Simulation summary

rev-vdW-DF2 predicts that SiH$_3$ adsorbed on Si-terminated CoSi$_2$(111) precovered with 5.4 Co per nm² (lateral cell area: 1.12 nm²) has a minimum bond length from adsorbed-species silicon to surface cobalt of 2.29 Å, a shortest bond between an Si atom of the adsorbate and an Si atom of the surface of 2.75 Å, a minimum bond length from adsorbed-species hydrogen to surface cobalt of 1.69 Å and a maximum Si-H bond length within the adsorbate of 1.64 Å.